Simulation summary

Task: estimate the GGA-PBE result for cubic TaV$_{3}$ (Fm$\bar{3}$m, no. 225) (remark: doubtful: it includes the strain energy of another functional's geometry).
Answer: ΔE$_{mix}$ vs. Im$\bar{3}$m V and Im$\bar{3}$m Ta 46.19 meV/atom

Q: What does optB88-vdW give for TaV (Pm-3m) (remark: doubtful: it includes the strain energy of another functional's geometry)?
A: The ΔE$_{mix}$ vs. Im$\bar{3}$m V and Im$\bar{3}$m Ta is 18.72 meV/atom.